GGA-PBE gives Ge$_{2}$SnSiO$_{8}$ (Pm) (biaxial ε$_{∥}$ = -0.5%, (001) plane) a calculated minimum direct band gap of 1.842 eV.

GW (G0W0@LDA) gives MoSeTe (P6$_{3}$mc) (remark: doubtful) a calculated minimum direct band gap of 1.435 eV.

r²SCAN gives Zr2SnGeO8 (I-42m) a calculated minimum direct band gap of 3.382 eV.

HSE06@PBE predicts that WMoO6 (Fm-3m) (+2.4% biaxial strain in the (001) plane, other dimensions held) (remark: doubtful: the smearing may have much effect on the result) has a calculated minimum direct band gap of 1.610 eV.

LDA (VWN) gives La$_{3}$YO$_{6}$ (R-3) (biaxial ε$_{∥}$ = -1%, (0001) plane) a calculated minimum direct band gap of 3.656 eV.

PBE0@PBE gives GePN$_{3}$ (Amm2) a calculated minimum direct band gap of 3.083 eV.

PBE+D3 predicts that α-CsPbI$_{3}$ has a calculated minimum direct band gap of 1.222 eV.

r²SCAN+rVV10 gives HfZrTi$_{2}$O$_{8}$ (Pmm2) a calculated minimum direct band gap of 2.639 eV.